Calculated properties

Calculations on Ga on Al's site in InAlP2 [P-4m2] with DFT-HSE06 yield an only stable charge state of 0.00 e. Calculations on a Li_i center in stibnite Sb2S3 with r²SCAN+rVV10 with HSE06 band edges (remark: the carriers may be the host's own; a lower state may be missing; a further charge may be stable) yield an only stable charge state of 1 e. With DD-RSH-CAM, we obtain for a Pd_i center in α-Bi2Te3 (remark: a lower state may be missing; a further charge may be stable; this method missed its lab check) an only stable charge state of 0.00 e. With DFT-HSE06, we obtain for a B_Sb center in monoclinic BiSbTe3 [P2/m] (chemically ordered alloy) (remark: a further charge may be stable; this method missed its lab check) an only stable charge state of 0.00 e. Calculations on a Sb_P center in cubic Ga3AlP4 [P-43m] (chemically ordered alloy) with r²SCAN with HSE06 band edges yield an only stable charge state of 0.00 e. With DD-RSH-CAM, we obtain for a K_i center in c-BN (remark: a lower state may be missing; the carriers may be the host's own; a further charge may be stable; this method missed its lab check) an only stable charge state of 1 e. Calculations on B on Ga's site in luzonite Ga3AlAs4 [P-43m] (an ordered alloy) with r²SCAN with HSE06 band edges yield an only stable charge state of 0.00 e. With DD-RSH-CAM, we obtain for a Gd_Bi center in rhombohedral Bi2Se3 [R-3m] (remark: this method missed its lab check) an only stable charge state of 0.00 e.